| formula | symmetry | system | functional | calculated energy gap [eV] | measured |
|---|---|---|---|---|---|
| GeSn2 | P-3m1 | P = 4.5 GPa | DFT-PBE | 0.00 | - |
| CsMgF3 (cesium magnesium fluoride) | Pm-3m | - | HSE06@PBE | 9.05 | - |
| MnP-type CrP | - | - | PW91 | 0.00 | - |
| KLaNb2Se6 | P4/mmm | - | BLYP | 0.00 | - |
| PbCdSeTe | R3m | -1.5% biaxial strain in the (0001) plane | hybrid DFT (HSE06) | 0.40 | - |
| PbIn2O4 (lead indium oxide) | Ama2 | under +2.25% shear between [001] and [010] | WC | 2.42 | - |
| intermetallic FeNi2 | I4/mmm | (001) plane strained biaxially by +2.4% | DFT-PBE | 0.00 | - |
| K2SeBr6 | Fm-3m | P = 1 GPa | DFT-PBEsol | 1.33 | - |
| MoTiB2 (molybdenum titanium boride) | I41md | constrained to the MoMnB2 lattice | DFT (LDA) | 0.00 | - |
| NbMo2ReS8 (niobium molybdenum rhenium sulfide) | - | sheet, isotropic in-plane strain of +2% | RPBE | 0.89 | - |
| ZrO2 | Pca21 | +1.6% uniaxial strain along [001], other dimensions held | r²SCAN0 | 6.54 | unstrained ZrO2 (phase not stated): band gap = 5.6 eV |
| Li2RhAlO4 (lithium rhodium aluminum oxide) | P-3m1 | - | GW (G0W0@PBE) | 2.30 | - |
| Na2HgI4 (sodium mercury iodide) | I-4 | - | DFT-PBEsol | 2.23 | - |
| VNb2GeSi5 | I4mm | at 9 GPa | WC | 0.00 | - |
| VP2O7 | P21 | (100) plane strained biaxially by +2.4% | DFT-PBE | 0.16 | - |
| BaAl4 | I4/mmm | at 4 GPa | optB86b-vdW | 0.00 | - |